Compound; Case; Method; Remark; Theoretical intrinsic coercivity from the steepest slope of the polarization-reversal path, forward [MV/cm]; Backward intrinsic coercive field (maximum-slope estimate from the switching path) [MV/cm]
Lu,Ta-codoped polar orthorhombic ZrO2 (Pca2₁) with 3.12% Lu and 3.12% Ta on the cation sites; stress-free, one quasi-random Zr30LuTaO64 cell, uniform polarization reversal with oxygen crossing the cation planes, through Pbcm; DFT (LDA); "the same calculation in r2SCAN+rVV10 missed its lab check; real films switch at far lower fields"; 14.6; 14.8
Lu,Nb-codoped polar orthorhombic ZrO2 (Pca2₁) with 3.12% Lu and 3.12% Nb on the cation sites; stress-free, one quasi-random Zr30LuNbO64 cell, uniform polarization reversal with the polar and spacer layers swapping roles; DFT (r2SCAN); "the same calculation in r2SCAN+rVV10 missed its lab check; another path to the same state is lower; real films switch at far lower fields"; 12.6; 12.7
Hf0.5Zr0.5O2 (Pca2₁) doped with Sn at 18.8% of the cation sublattice; stress-free, one quasi-random Hf13Zr13Sn6O64 cell, uniform polarization reversal with oxygen crossing the cation planes, through Pbcm; r²SCAN+rVV10; "this method missed its lab check; real films switch at far lower fields"; 14.6; 14.6
lithium- and vanadium-codoped wurtzite AlN, with 4.17% and 4.17% of cation sites occupied, respectively; stress-free, one quasi-random Al44Li2V2N48 cell, uniform polarization reversal through the layered hexagonal structure; DFT-PBEsol; "the same calculation in r2SCAN+rVV10 missed its lab check; real films switch at far lower fields"; 21.0; 19.4
polar o-phase of ZrO2 (space group Pca2_1) doped with Mo at 6.25% of cation sites and charge-balanced by vacancies on 3.12% of cation sites; stress-free, one quasi-random Zr29Mo2O64 cell, uniform polarization reversal with the polar and spacer layers swapping roles; r²SCAN+rVV10; "this method missed its lab check; the saddle didn't fully converge; another path to the same state is lower; real films switch at far lower fields"; 12.8; 13.4
polar orthorhombic (Pca21) Hf0.5Zr0.5O2 with Gd on 12.5% of the cation sites and Ta on 12.5% of the cation sites; stress-free, one quasi-random Hf12Zr12Gd4Ta4O64 cell, uniform polarization reversal through the tetragonal structure; DFT (LDA); "the same calculation in r2SCAN+rVV10 missed its lab check; real films switch at far lower fields"; 10.1; 10.6
polar orthorhombic (Pca21) HfO2 with Nb on 12.5% of the cation sites and N on 6.25% of the anion sites; stress-free, one quasi-random Hf28Nb4O60N4 cell, uniform polarization reversal through the tetragonal structure; DFT (LDA); "the same calculation in r2SCAN+rVV10 missed its lab check; the tetragonal structure is distorted; real films switch at far lower fields"; 18.1; 18.3
ZrO2 (Pca2₁) doped with Ge at 6.25% of the cation sublattice; (001) film at -1% biaxial strain, one quasi-random Zr30Ge2O64 cell, uniform polarization reversal with oxygen crossing the cation planes, through Pbcm; DFT-PBEsol; "the same calculation in r2SCAN+rVV10 missed its lab check; real films switch at far lower fields"; 15.6; 15.7
zinc- and titanium-codoped wurtzite AlN, with 8.33% and 8.33% of cation sites occupied, respectively; stress-free, one quasi-random Al40Zn4Ti4N48 cell, uniform polarization reversal through the layered hexagonal structure; DFT-PBEsol; "the same calculation in r2SCAN+rVV10 missed its lab check; real films switch at far lower fields"; 20.8; 20.0
La,Al-codoped polar orthorhombic (Pca2_1) Hf0.5Zr0.5O2 with La on 6.25% and Al on 6.25% of the cation sites and compensating vacancies on 3.12% of the O sites; stress-free, one quasi-random Hf14Zr14La2Al2O62 cell, uniform polarization reversal with the polar and spacer layers swapping roles; DFT (LDA); "the same calculation in r2SCAN+rVV10 missed its lab check; the polar phase is strongly distorted; includes an atom's hop to another site; real films switch at far lower fields"; 6.0; 4.6
Pca2_1 ZrO2:Sn with 3.12% Sn on the cation sublattice and 1.56% uncompensated O vacancies on the O sublattice; stress-free, one quasi-random Zr31SnO63 cell, uniform polarization reversal with oxygen crossing the cation planes, through Pbcm; DFT-PBEsol; "the same calculation in r2SCAN+rVV10 missed its lab check; real films switch at far lower fields"; 13.4; 13.3
Hf0.5Zr0.5O2 (Pca2₁) doped with Ge at 6.25% of the cation sublattice; stress-free, one quasi-random Hf15Zr15Ge2O64 cell, uniform polarization reversal with oxygen crossing the cation planes, through Pbcm; DFT (LDA); "the same calculation in r2SCAN+rVV10 missed its lab check; real films switch at far lower fields"; 17.5; 17.7
w-AlN:Y with Y at 25% of cation sites; stress-free, one quasi-random Al36Y12N48 cell, uniform polarization reversal through the layered hexagonal structure; DFT (r2SCAN); "the same calculation in r2SCAN+rVV10 missed its lab check; real films switch at far lower fields"; 28.2; 25.7
lutetium-doped ZrO2 in the polar Pca2_1 phase, Lu on 12.5% of cation sites with compensating V_O on 3.12% of O sites; stress-free, one quasi-random Zr28Lu4O62 cell, uniform polarization reversal through the tetragonal structure; r²SCAN+rVV10; "this method missed its lab check; the path passes a structure below both polar states; real films switch at far lower fields"; 7.4; 8.1
w-AlN:B with B at 25% of cation sites; stress-free, one quasi-random Al36B12N48 cell, uniform polarization reversal through the layered hexagonal structure; DFT-PBEsol; "the same calculation in r2SCAN+rVV10 missed its lab check; real films switch at far lower fields"; 28.8; 31.5
In,Ta-codoped polar orthorhombic ZrO2 (Pca2₁) with 6.25% In and 6.25% Ta on the cation sites; stress-free, one quasi-random Zr28In2Ta2O64 cell, uniform polarization reversal with oxygen crossing the cation planes, through Pbcm; r²SCAN+rVV10; "this method missed its lab check; real films switch at far lower fields"; 13.8; 13.6
magnesium- and hafnium-codoped wurtzite GaN, with 8.33% and 8.33% of cation sites occupied, respectively; stress-free, one quasi-random Ga40Mg4Hf4N48 cell, uniform polarization reversal through the layered hexagonal structure; DFT (LDA); "the same calculation in r2SCAN+rVV10 missed its lab check; real films switch at far lower fields"; 31.1; 29.3
polar orthorhombic (Pca21) Hf0.5Zr0.5O2; (001) film at 0% biaxial strain, one quasi-random Hf16Zr16O64 cell, uniform polarization reversal with oxygen crossing the cation planes, through Pbcm; DFT-PBEsol; "the same calculation in r2SCAN+rVV10 missed its lab check; real films switch at far lower fields"; 16.4; 16.4
ZrO2 (Pca2₁) doped with Ce at 6.25% of the cation sublattice; (111) film at -1% biaxial strain, one quasi-random Zr30Ce2O64 cell, uniform polarization reversal with the polar and spacer layers swapping roles; DFT (LDA); "the same calculation in r2SCAN+rVV10 missed its lab check; real films switch at far lower fields"; 7.7; 7.6
w-Al0.75Sc0.25N:(Be,O) with Be substituting 4.17% of cations and O substituting 4.17% of anions; stress-free, one quasi-random Al34Sc12Be2N46O2 cell, uniform polarization reversal through the layered hexagonal structure; DFT-PBEsol; "the same calculation in r2SCAN+rVV10 missed its lab check; real films switch at far lower fields"; 13.0; 12.7
w-Ga0.75Sc0.25N:Y with Y at 2.08% of cation sites; stress-free, one quasi-random Ga35Sc12YN48 cell, uniform polarization reversal through the layered hexagonal structure; DFT (LDA); "the same calculation in r2SCAN+rVV10 missed its lab check; real films switch at far lower fields"; 23.4; 23.3
gadolinium-doped ZrO2 in the polar Pca2_1 phase, Gd on 6.25% of cation sites with compensating V_O on 1.56% of O sites; (111) film at 0% biaxial strain, one quasi-random Zr30Gd2O63 cell, uniform polarization reversal with oxygen crossing the cation planes, through Pbcm; DFT-PBEsol; "the same calculation in r2SCAN+rVV10 missed its lab check; real films switch at far lower fields"; 16.0; 14.8
w-AlN:Y with Y at 16.7% of cation sites; (0001) film at 0% biaxial strain, one quasi-random Al40Y8N48 cell, uniform polarization reversal through the layered hexagonal structure; DFT (r2SCAN); "the same calculation in r2SCAN+rVV10 missed its lab check; real films switch at far lower fields"; 34.0; 33.4
zinc- and silicon-codoped wurtzite GaN, with 25% and 25% of cation sites occupied, respectively; stress-free, one quasi-random Ga24Zn12Si12N48 cell, uniform polarization reversal through the layered hexagonal structure; DFT (LDA); "the same calculation in r2SCAN+rVV10 missed its lab check; real films switch at far lower fields"; 45.9; 44.2
polar orthorhombic (Pca21) HfO2; (001) film at +3% biaxial strain, uniform polarization reversal with oxygen crossing the cation planes, through Pbcm; r²SCAN+rVV10; "this method missed its lab check; real films switch at far lower fields"; 16.4; 16.4
Gd,Ga-codoped polar orthorhombic (Pca2_1) Hf0.5Zr0.5O2 with Gd on 3.12% and Ga on 3.12% of the cation sites and compensating vacancies on 1.56% of the O sites; stress-free, one quasi-random Hf15Zr15GdGaO63 cell, uniform polarization reversal with the polar and spacer layers swapping roles; DFT (r2SCAN); "the same calculation in r2SCAN+rVV10 missed its lab check; real films switch at far lower fields"; 9.4; 8.3
calcium-doped Hf0.5Zr0.5O2 in the polar Pca2_1 phase, Ca on 3.12% of cation sites with compensating V_O on 1.56% of O sites; (111) film at -1% biaxial strain, one quasi-random Zr16Hf15CaO63 cell, uniform polarization reversal with the polar and spacer layers swapping roles; DFT-PBEsol; "the same calculation in r2SCAN+rVV10 missed its lab check; real films switch at far lower fields"; 10.0; 8.6
ZrO2 (Pca2₁) doped with Si at 3.12% of the cation sublattice; stress-free, one quasi-random Zr31SiO64 cell, uniform polarization reversal with oxygen crossing the cation planes, through Pbcm; DFT (LDA); "the same calculation in r2SCAN+rVV10 missed its lab check; real films switch at far lower fields"; 18.0; 17.8
polar orthorhombic (Pca21) ZrO2 with Si on 6.25% of the cation sites; (001) film at -3% biaxial strain, one quasi-random Zr30Si2O64 cell, uniform polarization reversal with the polar and spacer layers swapping roles; DFT (LDA); "the same calculation in r2SCAN+rVV10 missed its lab check; real films switch at far lower fields"; 13.3; 13.2
polar orthorhombic (Pca21) ZrO2 with Ba on 3.12% of the cation sites and compensating vacancies on 1.56% of the O sites; (001) film at -2% biaxial strain, one quasi-random Zr31BaO63 cell, uniform polarization reversal with the polar and spacer layers swapping roles; r²SCAN+rVV10; "this method missed its lab check; real films switch at far lower fields"; 11.1; 8.1
Gd,Ti-codoped polar orthorhombic (Pca2_1) ZrO2 with Gd on 6.25% and Ti on 3.12% of the cation sites and compensating vacancies on 1.56% of the O sites; stress-free, one quasi-random Zr29Gd2TiO63 cell, uniform polarization reversal with oxygen crossing the cation planes, through Pbcm; DFT (r2SCAN); "the same calculation in r2SCAN+rVV10 missed its lab check; real films switch at far lower fields"; 13.9; 15.0
La,Sc-codoped polar orthorhombic (Pca2_1) HfO2 with La on 3.12% and Sc on 3.12% of the cation sites and compensating vacancies on 1.56% of the O sites; stress-free, one quasi-random Hf30LaScO63 cell, uniform polarization reversal through the tetragonal structure; DFT (LDA); "the same calculation in r2SCAN+rVV10 missed its lab check; the tetragonal structure is distorted; real films switch at far lower fields"; 18.9; 14.0